Calculated properties

When amorphous S$_{85}$As$_{15}$ is calculated with r²SCAN+rVV10 (remark: a learned potential made the glass), the electronic dielectric constant is 5.03 and the static dielectric constant is 5.93. When amorphous As18Ge16P7Se59 is calculated with r²SCAN+rVV10 (remark: a learned potential made the glass), the electronic dielectric constant is 7.04 and the static dielectric constant is 9.52. When amorphous BaO-HfO$_2$-ZrO$_2$ (molar ratio 40:30:30) is calculated with r²SCAN+rVV10 (remark: a learned potential made the glass), the electronic dielectric constant is 3.79 and the static dielectric constant is 16.8. We ran r²SCAN+rVV10 on amorphous Zn79Al21 oxide (remark: a learned potential made the glass) and found that its electronic dielectric constant is 3.70 and its static dielectric constant is 11.0. When amorphous Zr$_{0.66}$Hf$_{0.34}$O$_2$ is calculated with r²SCAN+rVV10 (remark: a learned potential made the glass), the electronic dielectric constant is 4.68 and the static dielectric constant is 23.6. We ran r²SCAN+rVV10 on amorphous SnO$_2$-SiO$_2$ (29 mol% SiO$_2$, balance SnO$_2$) (remark: a learned potential made the glass) and found that its electronic dielectric constant is 3.55 and its static dielectric constant is 11.0. When amorphous Si68Al26Ca6 oxynitride with 45% N is calculated with r²SCAN+rVV10 (remark: a learned potential made the glass), the electronic dielectric constant is 3.16 and the static dielectric constant is 7.44. We ran r²SCAN+rVV10 on amorphous Nb58Ti27Ga15 oxide (remark: a learned potential made the glass) and found that its electronic dielectric constant is 4.61 and its static dielectric constant is 25.6. We ran r²SCAN+rVV10 on amorphous SiO$_2$-P$_2$O$_5$-CaO (molar ratio 75.4:9.3:15.3) (remark: a learned potential made the glass) and found that its electronic dielectric constant is 2.30 and its static dielectric constant is 5.25. We ran r²SCAN+rVV10 on amorphous Hf37La31Al25Zr7 oxide (remark: a learned potential made the glass) and found that its electronic dielectric constant is 3.90 and its static dielectric constant is 19.0. We ran r²SCAN+rVV10 on amorphous Al$_2$O$_3$-Li$_2$O-TiO$_2$ (molar ratio 59.3:17.7:23) (remark: a learned potential made the glass) and found that its electronic dielectric constant is 3.06 and its static dielectric constant is 10.2. When amorphous Ga$_2$O$_3$-MgO (molar ratio 55:45) is calculated with r²SCAN+rVV10 (remark: a learned potential made the glass), the electronic dielectric constant is 3.34 and the static dielectric constant is 10.9. When amorphous Si$_{0.95}$Sr$_{0.05}$O$_{0.82}$N$_{0.75}$ is calculated with r²SCAN+rVV10 (remark: a learned potential made the glass), the electronic dielectric constant is 3.07 and the static dielectric constant is 6.74. When amorphous Hf$_{0.54}$Sc$_{0.46}$O$_{0.71}$N$_{0.71}$ is calculated with r²SCAN+rVV10 (remark: a learned potential made the glass), the electronic dielectric constant is 5.86 and the static dielectric constant is 24.4. When amorphous SiO$_2$-MgO-Al$_2$O$_3$ (molar ratio 57.9:32.8:9.3) is calculated with r²SCAN+rVV10 (remark: a learned potential made the glass), the electronic dielectric constant is 2.47 and the static dielectric constant is 6.47. When amorphous TiO$_2$-Nb$_2$O$_5$-Bi$_2$O$_3$-SiO$_2$ (molar ratio 71.2:14.1:8.6:6.1) is calculated with r²SCAN+rVV10 (remark: a learned potential made the glass), the electronic dielectric constant is 5.25 and the static dielectric constant is 33.4. When amorphous Al$_{0.65}$Ca$_{0.19}$Si$_{0.16}$O$_{0.77}$N$_{0.47}$ is calculated with r²SCAN+rVV10 (remark: a learned potential made the glass), the electronic dielectric constant is 3.33 and the static dielectric constant is 9.58. We ran r²SCAN+rVV10 on amorphous ZrO$_2$-doped SiO$_2$ (20 mol% ZrO$_2$) (remark: a learned potential made the glass; the cells have voids) and found that its electronic dielectric constant is 2.49 and its static dielectric constant is 5.45. We ran r²SCAN+rVV10 on amorphous TiO$_2$-GeO$_2$-ZrO$_2$ (27 mol% GeO$_2$ and 11 mol% ZrO$_2$, balance TiO$_2$) (remark: a learned potential made the glass) and found that its electronic dielectric constant is 4.79 and its static dielectric constant is 21.7. When amorphous Si$_{0.91}$Ca$_{0.09}$O$_{1.59}$N$_{0.22}$ is calculated with r²SCAN+rVV10 (remark: a learned potential made the glass; the cells have voids), the electronic dielectric constant is 2.43 and the static dielectric constant is 5.35. We ran r²SCAN+rVV10 on amorphous Ta$_2$O$_5$-HfO$_2$-Al$_2$O$_3$ (molar ratio 70.2:24.6:5.3) (remark: a learned potential made the glass) and found that its electronic dielectric constant is 4.03 and its static dielectric constant is 15.5. We ran r²SCAN+rVV10 on amorphous Ta39Ti33Zr28 oxide (remark: a learned potential made the glass) and found that its electronic dielectric constant is 4.87 and its static dielectric constant is 23.6. When amorphous S$_{62}$Ga$_{20}$Ge$_{18}$ is calculated with r²SCAN+rVV10 (remark: a learned potential made the glass), the electronic dielectric constant is 5.24 and the static dielectric constant is 9.47. When amorphous Ga$_2$O$_3$-GeO$_2$-WO$_3$-ZnO (molar ratio 17.6:35.3:23.5:23.5) is calculated with r²SCAN+rVV10 (remark: a learned potential made the glass), the electronic dielectric constant is 3.34 and the static dielectric constant is 8.95. We ran r²SCAN+rVV10 on amorphous Al$_2$O$_3$-TiO$_2$ (molar ratio 34.2:65.8) (remark: a learned potential made the glass) and found that its electronic dielectric constant is 4.24 and its static dielectric constant is 17.7. We ran r²SCAN+rVV10 on amorphous Hf62Nb38 oxide (remark: a learned potential made the glass) and found that its electronic dielectric constant is 4.56 and its static dielectric constant is 20.1. We ran r²SCAN+rVV10 on amorphous In$_2$O$_3$-SnO$_2$-SiO$_2$ (molar ratio 38.9:36.1:25) (remark: a learned potential made the glass) and found that its electronic dielectric constant is 3.92 and its static dielectric constant is 13.9. When amorphous Hf54Zr26Al15La5 oxide is calculated with r²SCAN+rVV10 (remark: a learned potential made the glass), the electronic dielectric constant is 4.24 and the static dielectric constant is 18.8. When amorphous Hf40Y23Al21Zr16 oxynitride with 7% N is calculated with r²SCAN+rVV10 (remark: a learned potential made the glass), the electronic dielectric constant is 4.27 and the static dielectric constant is 19.6. When amorphous HfO$_2$-SiO$_2$ (26 mol% SiO$_2$, balance HfO$_2$) is calculated with r²SCAN+rVV10 (remark: a learned potential made the glass), the electronic dielectric constant is 3.67 and the static dielectric constant is 13.5. When amorphous Si72Y28 oxynitride with 52% N is calculated with r²SCAN+rVV10 (remark: a learned potential made the glass), the electronic dielectric constant is 3.78 and the static dielectric constant is 11.4. When amorphous Te$_{68}$Si$_{20}$In$_{12}$ is calculated with r²SCAN+rVV10 (remark: a learned potential made the glass), the electronic dielectric constant is 10.1 and the static dielectric constant is 18.9.